Calculated properties

Formula; Case; Method; Remark; Hf 4f7/2 core-level binding energy (CLBE, from the surface's pre-adsorption vacuum level, aligned to one measured peak) [eV]
bare, unpassivated (-111) surface of the monoclinic polymorph of HfO2; "surface Hf atom (bonded to 6 O, and to Cl of the adsorbate; 1.3 Å below the adsorbate-free surface's top heavy atom; one of 4 alike) beside reacted PCl3 (split into Cl2P (on Hf and O) and Cl (on Hf)), coverage 0.76 per nm²"; PBEsol ΔSCF on r2SCAN+rVV10 geometries; "its lab check passed, but had no case like this; its calibration, in a metal, may not carry over; other products may be lower; less sure for a transition metal in a compound"; 21.37